DFT results

[r2SCAN+rVV10] Fe₂Nb₂O₇ in C2/m, No. 12: average volume per atom = 13 Å^3/atom
[mTASK] GaTaO4 in C2/m, (100) surface, 18.0 Å film: ionization potential = 4.3 eV